Q: What does rev-vdW-DF2 give for the formation of MoBr* and NH* from Mo(NH)Br* on the Mo/N-terminated (001) facet of β-phase Mo2N (remark: this method puts whole depositions too far uphill)?
A: The ΔE of reaction with adsorbates at infinite separation is 0.52 eV.